First-principles data

Compound	Space group	Case	Method	Remark	(1+/0) CTL above the VBM [eV]	Donor ionization energy (1+/0) [eV]
Si2ON2	Cmc21	Al on Si's site	HSE06	a lower state may be missing; a charge may not be stable; the host's gap may be too narrow; not checked against measurements	0.07	6.52